Calculated properties

formula; symmetry; system; functional; result
Tl2ICl; P4/mmm; -; r2SCAN+rVV10; volume 32 Å³ per atom
LiHg₂In₂; #139; -; r2SCAN+rVV10; volume 22 Å³ per atom
H₃OF; #9; -; r2SCAN+rVV10; magnetic moment 0.0 μB per atom
La₂CI; #194; -; DFT (PBEsol); resistivity at 300 K of a square wire 8 nm wide 48.8 μΩ cm
RbAuH₂; #166; -; r2SCAN meta-GGA; "shear modulus 3 GPa; Young's modulus 8.3 GPa"
Sn₂MoS₂; #187; -; r2SCAN+rVV10; volume 22 Å³ per atom
Li₂TbTl; #225; temperature: 300, doping: 20; scattering in proportion to the density of states in r2SCAN; "Seebeck coefficient with 10²⁰ electrons per cm³ at 300 K, with scattering in proportion to the density of states 4 μV/K; Seebeck coefficient with 10²⁰ holes per cm³ at 300 K, with scattering in proportion to the density of states 20 μV/K"
InTaO₃; #227; -; r2SCAN meta-GGA; "density 7.71 g/cm³; cohesive energy 6.21 eV/atom; states at Fermi level 0.054 per eV per atom"